First-principles data

## MgPbC₂N₄ (space group C2/m, monoclinic), neutral carbon vacancy (V_C), supercell size: 32 atoms
HSE results
remark: doubtful
total spin moment m_s of the cell: 0.500 μ_B
maximum site-projected spin moment: 0.103 μ_B

## AlBN₂ (space group Pm, monoclinic), sulfur-on-nitrogen substitution (S_N) (4-fold site), substituted fraction x = 1/16
MS2 results
remark: doubtful
total spin moment m_s of the cell: 0.294 μ_B
maximum site-projected spin moment: 0.009 μ_B

## ZrSnS2Se2 (space group P3m1), Br substituting for S (next to 3 Sn), 1 in 8
PBE+D3(BJ) results
remark: doubtful
total spin moment m_s of the cell: 0.203 μ_B
maximum site-projected spin moment: 0.014 μ_B

## hafnium orthosilicate (space group F-43m, cubic), bismuth-on-hafnium substitution (Bi_Hf), substituted fraction x = 1/4
GGA-PBEsol results
total spin moment m_s of the cell: 0.999 μ_B
maximum site-projected spin moment: 0.189 μ_B

## PbMg3Se2Te2 (space group R3m), Cu substituting for Mg (site 1 of 3), 1 in 12
GGA-PBE results
remark: doubtful: the moment doesn't fit the electron count, so bands are partly filled on this k-mesh
total spin moment m_s of the cell: 0.558 μ_B
maximum site-projected spin moment: 0.125 μ_B

## VSSe (space group P63mc), Cl substituting for S, 1 in 8
PBE+D3(BJ) results
remark: doubtful
total spin moment m_s of the cell: 2.473 μ_B

## GeSi₃ (space group P2₁/m, monoclinic), neutral interstitial hydrogen atom (Hᵢ), supercell size: 32 atoms
GGA-PBE results
remark: doubtful
total spin moment m_s of the cell: 0.452 μ_B
maximum site-projected spin moment: 0.027 μ_B

## MgZnSi₂O₆ (space group R3, rhombohedral), lithium-on-magnesium substitution (Li_Mg), substituted fraction x = 1/4
GGA-PBEsol results
total spin moment m_s of the cell: 0.985 μ_B
maximum site-projected spin moment: 0.048 μ_B

## ScInN₂ (space group R-3m, rhombohedral), neutral scandium vacancy (V_Sc), biaxial ε_∥ = +2% in (0001) ({111} in cubic indices), 28 atoms/cell
GGA-PBE results
remark: doubtful: the moment doesn't fit the electron count, so bands are partly filled on this k-mesh
total spin moment m_s of the cell: 0.846 μ_B
maximum site-projected spin moment: 0.071 μ_B

## YSc₂In₃N₆ (space group P3m1, trigonal), neutral scandium vacancy (V_Sc) (site 1 of 2), supercell size: 36 atoms
GGA-PBEsol results
remark: doubtful: the moment doesn't fit the electron count, so bands are partly filled on this k-mesh
total spin moment m_s of the cell: 1.39 μ_B
maximum site-projected spin moment: 0.163 μ_B

## demicheleite-(Br) (bismuth sulfide bromide), tin-on-bismuth substitution (Sn_Bi), substituted fraction x = 1/8
PBE+D3(BJ) results
total spin moment m_s of the cell: 1 μ_B
maximum site-projected spin moment: 0.251 μ_B

## Ga₄Se₃S (space group P3m1, trigonal), cadmium-on-gallium substitution (Cd_Ga) (site 4 of 4), substituted fraction x = 1/16
PBE+D3(BJ) results
remark: doubtful
total spin moment m_s of the cell: 0.190 μ_B
maximum site-projected spin moment: 0.015 μ_B